r2SCAN predicts that K2SeO4 (space group #139) (in the unit cell of K2TeO4) has a calculated E_g of 0.18 eV.
r2SCAN predicts that HfRuVSi2 (hafnium ruthenium vanadium silicide) (space group #119) has a calculated E_g of 0.00 eV.
MS2 predicts that In3NAsSb (space group #156) (remark: doubtful: it includes the strain energy of another functional's geometry) has a formation energy of 0.18 eV atom⁻¹.
HSE06 gives ordered AlAs0.4Sb0.6 (space group #160) a calculated E_g of 1.31 eV.
MACE-MPA-0 (machine-learned potential) predicts that CsAsS2 (space group #166) has a C44 of 20.91 GPa, a Poisson's ratio (Voigt–Reuss–Hill average) of 0.275, a polycrystalline longitudinal elastic wave velocity v_l of 4.115 km s⁻¹, a speed of sound (shear waves, polycrystal) of 2.294 km s⁻¹ and a Θ_D (elastic) of 253.7 K.
r2SCAN+D3(BJ) predicts that NbSn2PtSe8 (space group P2/m) has a formation energy of -0.50 eV atom⁻¹.
r2SCAN+rVV10 gives Tl2HSeBr (space group #11) (biaxial ε_∥ = +2.4%, (001) plane) a strain energy E_s of 2.088 meV/atom and a mean biaxial stress (tension positive) of 0.506 GPa.
HSE06 gives K2CoO2F (space group #164) an incompressibility of 104 GPa.
DD-RSH-CAM predicts that Ca4MgZnO6 (calcium magnesium zinc oxide) (space group #12) has a calculated E_g of 6.87 eV.
PBEsol predicts that CdGa2S3Se (space group #1) has a formation energy of -0.68 eV atom⁻¹.
HSE06 predicts that HgZn3S3Te (space group P3m1) (remark: doubtful: the run may have ended in a false, metastable or unconverged electronic or spin state) has a calculated E_g of 0.34 eV.
r2SCAN+rVV10 gives Sr3Sc2O5Te (space group #123) a median energy of optical transitions of 6.823 eV.
PET-OMat-S (machine-learned potential) predicts that VRuNi intermetallic (space group #187) has a formation energy of -0.08 eV atom⁻¹.
PET-OMat-S (machine-learned potential) predicts that TaMn4Rh (space group F-43m) has a min. optical phonon freq. at Γ (imag. as negative) of 105.1 1/cm.
HISS predicts that ordered Mo0.25W0.75O3 (space group #1) has a calculated E_g of 3.55 eV.
HISS gives LaIn2BiTe4 (space group P2/m) (+1.2% biaxial strain in the (001) plane) an average volume per atom of 36.4 Å³/atom.